compound; case; theory; remark; result
silanol-terminated alpha-cristobalite SiO2 (101) surface, 4.9 OH nm⁻², all single silanols; "etch step (*O)2Si(OH)2 + H3PO4(g) → (*O)Si(OH)2(OPO(OH)2) + *OH (H3PO4 breaking the Si-O back bond; once the site has reacted with 1 H2O), 1.63 nm² surface cell"; HSE06-D3(BJ)//r2SCAN+rVV10; not checked against measurements; "binding energy of the reactant on the surface before reaction (negative if bound) -1.56 eV; reaction energy ΔEr from the isolated reactants to the product -0.84 eV; reaction energy from the separated reactants to the product, at the best site found -1.25 eV"
NH2/NH-terminated β-Si3N4(0001) (6.0 NH2/nm², 6.0 NH/nm²); "etch step (*N)2(*NH)SiF + HF(g) → (*N)2SiF2···*NH2 (HF adding across the Si-N back bond (to *NH); biaxially strained by -2%), 1.44 nm² surface cell"; rev-vdW-DF2//r2SCAN+rVV10; not checked against measurements; "initial-state adsorption energy Ead (negative for binding) -0.47 eV; energy of the product state with respect to the non-interacting reactants 0.22 eV"
(110) face of silicon capped with hydrogen atoms; reaction SiCl2(g) + H* → SiHCl2* (insertion in a surface bond) at a surface Si atom, 1.25 nm² surface cell; RPBE//r2SCAN+rVV10; not checked against measurements; "pre-reaction adsorption energy, negative when bound 0.08 eV; overall reaction energy, from the separated reactants to the product -1.00 eV"
otherwise Cl-saturated Ge(001)(2×1); reaction Si3H8(g) → Si2H5* + SiH3* (dissociative adsorption) at the two atoms of one dimer (bare Ge and bare Ge), 2.56 nm² surface cell; RPBE//r2SCAN+rVV10; not checked against measurements; "pre-reaction adsorption energy, negative when bound 0.25 eV; reaction energy at the most stable site found, from separated reactants to product -0.80 eV"